Simulation summary

We ran r²SCAN with HSE06 band edges on OsRu on amorphous ZrO2 (remark: a learned potential made the glass; doubtful) and found that its Schottky barrier Φ_p is 3.40 eV. We ran r²SCAN with HSE06 band edges on V3Al on amorphous SiO2 (remark: a learned potential made the glass; doubtful) and found that its Schottky barrier Φ_p is 5.28 eV. We ran r²SCAN with HSE06 band edges on the interface between Mg₃Sn and a-HfSiO₄ (remark: a learned potential made the glass; doubtful) and found that its Schottky barrier Φ_p is 5.15 eV. When W3Rh on amorphous Al2O3 is calculated with r²SCAN with HSE06 band edges (remark: a learned potential made the glass; doubtful), the Schottky barrier Φ_p is 4.12 eV. When IrSi (101)/BiF₃ (010) is calculated with r²SCAN+rVV10 with HSE06 band edges (remark: this method failed a lab check: a barrier's change between two metals on one substrate), the Schottky barrier Φ_p is 4.41 eV. We ran r²SCAN with hybrid band edges on a-Ca₂Y₂O₅/4H-SiC (remark: a learned potential made the glass) and found that its hole barrier height is 2.33 eV. We ran r²SCAN with HSE06 band edges on the interface between LaW and a-ZrO₂ (remark: a learned potential made the glass; doubtful) and found that its Schottky barrier Φ_p is 4.39 eV. When the interface between HfTi and a-HfSiO₄ is calculated with r²SCAN with HSE06 band edges (remark: a learned potential made the glass; doubtful), the Schottky barrier Φ_p is 4.74 eV. We ran r²SCAN with HSE06 band edges on the interface between Al₃Mo and a-ZrO₂ (remark: a learned potential made the glass; doubtful) and found that its Schottky barrier Φ_p is 4.17 eV. When the interface between RhTi and a-Al₂O₃ is calculated with r²SCAN with HSE06 band edges (remark: a learned potential made the glass; doubtful), the Schottky barrier Φ_p is 4.46 eV. We ran r²SCAN with hybrid band edges on amorphous Zr0.7Al0.3O1.59N0.18 on GaN (remark: a learned potential made the glass) and found that its hole barrier height is 0.556 eV. We ran r²SCAN with HSE06 band edges on Ti3Si on amorphous Al2O3 (remark: a learned potential made the glass; doubtful) and found that its Schottky barrier Φ_p is 4.71 eV. We ran r²SCAN+rVV10 with HSE06 band edges on the HfN (100)/ML BiOCl contact (remark: this method failed a lab check: a barrier's change between two contacts, against spectra) and found that its Schottky barrier Φ_p is 4.34 eV. When the interface between Zr₃Pt and a-HfO₂ is calculated with r²SCAN with HSE06 band edges (remark: a learned potential made the glass; doubtful), the Schottky barrier Φ_p is 4.39 eV. When P4/mbm V3B2(100) on Pbca PdSe2(001) is calculated with r²SCAN+rVV10 with HSE06 band edges (remark: this method failed a lab check: a barrier's change between two metals on one substrate), the Schottky barrier Φ_p is 0.0391 eV. We ran r²SCAN with HSE06 band edges on LuV on amorphous ZrO2 (remark: a learned potential made the glass; doubtful) and found that its Schottky barrier Φ_p is 4.32 eV. We ran r²SCAN with HSE06 band edges on the interface between Ta₃Ca and a-SiO₂ (remark: a learned potential made the glass; doubtful) and found that its Schottky barrier Φ_p is 6.14 eV. When PbPd on amorphous Al2O3 is calculated with r²SCAN with HSE06 band edges (remark: a learned potential made the glass; doubtful), the Schottky barrier Φ_p is 4.24 eV. When the interface between Pb₃Ni and a-Al₂O₃ is calculated with r²SCAN with HSE06 band edges (remark: a learned potential made the glass; doubtful), the Schottky barrier Φ_p is 4.26 eV. We ran r²SCAN+rVV10 with HSE06 band edges on TaRu (101)/PbSe (100) (remark: this method failed a lab check: a barrier's change between two metals on one substrate) and found that its Schottky barrier Φ_p is 0.542 eV. We ran r²SCAN with HSE06 band edges on the interface between NbZr and a-HfO₂ (remark: a learned potential made the glass; doubtful) and found that its Schottky barrier Φ_p is 4.20 eV. We ran r²SCAN with hybrid band edges on a-Y₂O₃/GaN (remark: a learned potential made the glass) and found that its hole barrier height is 0.878 eV. We ran r²SCAN with HSE06 band edges on the interface between Ag₃Ru and a-Al₂O₃ (remark: a learned potential made the glass; doubtful) and found that its Schottky barrier Φ_p is 4.17 eV. When a-Ca₂Sc₂O₅/GaN is calculated with r²SCAN with hybrid band edges (remark: a learned potential made the glass), the hole barrier height is 1.00 eV. We ran r²SCAN with hybrid band edges on a-Zr₀.₈Ca₀.₂O₁.₈/GaN (remark: a learned potential made the glass) and found that its hole barrier height is 1.14 eV. When the interface between Ru₃Zr and a-Al₂O₃ is calculated with r²SCAN with HSE06 band edges (remark: a learned potential made the glass; doubtful), the Schottky barrier Φ_p is 4.18 eV. We ran r²SCAN with HSE06 band edges on the interface between Cd₃Ta and a-HfO₂ (remark: a learned potential made the glass; doubtful) and found that its Schottky barrier Φ_p is 4.18 eV. We ran r²SCAN with hybrid band edges on a-InYO₃/4H-SiC (remark: a learned potential made the glass) and found that its hole barrier height is 1.96 eV. We ran r²SCAN with HSE06 band edges on Ti3Cu on amorphous SiO2 (remark: a learned potential made the glass; doubtful) and found that its Schottky barrier Φ_p is 5.36 eV. We ran r²SCAN with HSE06 band edges on the interface between HfRh and a-HfO₂ (remark: a learned potential made the glass; doubtful) and found that its Schottky barrier Φ_p is 4.24 eV. We ran r²SCAN with hybrid band edges on amorphous Ta0.9La0.1O2.4 on GaN (remark: a learned potential made the glass) and found that its hole barrier height is 1.13 eV. We ran r²SCAN+rVV10 with HSE06 band edges on the Bi (0001)/ML Bi₂Se₃ contact (remark: this method failed a lab check: a barrier's change between two contacts, against spectra) and found that its Schottky barrier Φ_p is 1.64 eV.